Calculated properties

According to r2SCAN, BiInNa2O4 [P2/m] has an avg. Bader charge (Na) of 0.87 e, an avg. Bader charge (Bi) of 1.80 e, an avg. Bader charge (In) of 1.87 e and an avg. Bader charge (O) of -1.35 e.
According to r2SCAN, NiS3SrTi [P21/m] has an avg. Bader charge (Sr) of 1.51 e, an avg. Bader charge (Ni) of 0.29 e, an avg. Bader charge (Ti) of 1.74 e and an avg. Bader charge (S) of -1.18 e.
At the r²SCAN+rVV10 level, Se4Sn3 [R-3m] shows an avg. Bader charge (Sn) of 1.01 e and an avg. Bader charge (Se) of -0.75 e.
At the r²SCAN+rVV10 level, La3P2Te [P-3m1] shows an avg. Bader charge (La) of 1.64 e, an avg. Bader charge (P) of -1.81 e and an avg. Bader charge (Te) of -1.30 e.
According to r2SCAN, Sr4Ca5 [I4/mmm] has an avg. Bader charge (Sr) of 0.67 e and an avg. Bader charge (Ca) of -0.53 e.
According to r2SCAN, H2Np [Fm-3m] has an avg. Bader charge (Np) of 1.47 e and an avg. Bader charge (H) of -0.74 e.
According to r2SCAN, Ga4La3Pt4 [Immm] has an avg. Bader charge (La) of 1.56 e, an avg. Bader charge (Pt) of -1.45 e and an avg. Bader charge (Ga) of 0.28 e.
According to r2SCAN, Sc6PSe2S3 [C2/m] has an avg. Bader charge (Sc) of 1.63 e, an avg. Bader charge (P) of -2.02 e, an avg. Bader charge (Se) of -1.44 e and an avg. Bader charge (S) of -1.62 e.